{"formula": "Mg₂NF", "sg": "I4₁/amd, no. 141", "case": "-1% biaxial strain in the (110) plane", "xc": "HSE06@PBE", "calculated bandgap [eV]": 3.6}
{"formula": "ScCu5", "sg": "P6/mmm", "xc": "hybrid DFT (HSE06)", "remark": "without LO-TO splitting", "highest Γ-point phonon frequency [1/cm]": 296}
{"formula": "TlLiCa₃O₄", "sg": "Cm, no. 8", "xc": "MACE-MPA-0 (machine-learned potential)", "E_form [eV/atom]": -2.3}
{"formula": "Zr₅Zn", "sg": "P6̄2m, no. 189", "case": "+1.5% shear strain between [1-100] and [11-20]", "xc": "hybrid DFT (HSE06)", "calculated bandgap [eV]": 0.0}
{"formula": "CsRbPtH₂", "sg": "R3m, no. 160", "xc": "DFT (LDA)", "average volume per atom [Å³/atom]": 27}
{"formula": "stannite Cu2ZnGeS4", "sg": "I-42m", "case": "-1% biaxial strain in the (001) plane", "xc": "DFT-PBEsol", "E(ε) − E(0) [meV atom⁻¹]": 1.149, "⟨σ_∥⟩ (tension positive) [GPa]": -1.022}
{"formula": "NbRh₂Cu", "sg": "P4/mmm, no. 123", "xc": "hybrid DFT (HSE06)", "remark": "without LO-TO splitting", "highest Γ-point phonon frequency [1/cm]": 235}
{"formula": "YInGe₂O₇", "sg": "C2, no. 5", "xc": "MACE-MPA-0 (machine-learned potential)", "θ_D from elastic constants [K]": 408.1}
{"formula": "K₃O₄Cl", "sg": "I4/mmm, no. 139", "xc": "SevenNet-0 (machine-learned potential)", "lowest Γ-point phonon frequency excluding acoustic modes (imaginary reported as negative) [1/cm]": -83.16}
{"formula": "Mg₂AgInSe₄", "sg": "I4̄2m, no. 121", "case": "at 3 GPa", "xc": "hybrid DFT (HSE06)", "calculated lowest direct bandgap [eV]": 2.354}
{"formula": "Nb₂Pt", "sg": "I4/mcm, no. 140", "xc": "TM", "average volume per atom [Å³/atom]": 17}
{"formula": "Ir₄GeSi", "sg": "P4/mmm, no. 123", "xc": "DFT (r2SCAN)", "E_form [eV/atom]": -0.3}